First-principles data

HSE06 on r²SCAN geometries run on low-density a-InGaZnO4 (ρ = 5.53 g/cm³), O atom (bonded to 2 In and 1 Ga; 3.20 Å from the defect) at an O vacancy (charge +2; the missing O was bonded to 2 In, 1 Ga and 1 Zn; nearest metals Ga at 2.2 Å, In at 2.3 Å, In at 2.6 Å, Zn at 3.7 Å and Zn at 3.7 Å) (remark: such values missed their lab check; a learned potential made the glass; includes a lasting rearrangement of the glass) finished: ¹⁷O quadrupole coupling C_Q (eQV_zz/h) = 3.53 MHz